Simulation summary

| crystal | space group | functional | result |
|---|---|---|---|
| CaAgZnAl | F-43m | DFT (r2SCAN) | ratio of absorption cross-section to particle volume for a small sphere suspended in water at wavelengths of 400 to 700 nm 18 μm²/μm³; ratio of absorption cross-section to particle volume for a small sphere suspended in water at wavelengths of 700 to 1350 nm 3.5 μm²/μm³ |
| ScZrP | Pnma | DFT (r2SCAN) | Sc 3d orbital occupancy per atom 2.0; occupied Sc 3d band centre relative to E_F -2.00 eV; Zr 4d orbital occupancy per atom 3.2; occupied Zr 4d band centre relative to E_F -2.08 eV; P 3p orbital occupancy per atom 3.9; occupied P 3p band centre relative to E_F -4.12 eV |
| Hf5Al2C3 | R-3m | DFT (r2SCAN) | bulk modulus 156 GPa |
| SrLaIn2 | P4/mmm | DFT (r2SCAN) | G 21.5 GPa; Young's modulus E 55.0 GPa; transverse contraction ratio 0.28; crystal density 5.90 g/cm³; bulk modulus 41.0 GPa; universal anisotropy index A^U 2.3 |